Computed values

orthorhombic intermetallic CaFe₂In₃ (Cmcm)
functional: r²SCAN
Ca 3d PDOS at E_F (states/eV/Ca atom): 0.21
Fe 3d PDOS at E_F (states/eV/Fe atom): 0.67
In 5s PDOS at E_F (states/eV/In atom): 0.027
In 5p PDOS at E_F (states/eV/In atom): 0.22

Cu2ZrTeSeS (C2/m)
functional: r²SCAN
C46: 1.3 GPa

rock-salt GdN
functional: r²SCAN
ε_2^inter(3 eV): 4.8
ε_2^inter(5 eV): 5.3

Ba7Ca2 (P-62m)
functional: r²SCAN
volume: 61.5 Å³/atom